Calculated properties

r2SCAN+SOC run on intermetallic TaPdZn₂ (P4/mmm) finished: density of states within about 0.4 eV of the Fermi level = 0.407 states/eV per atom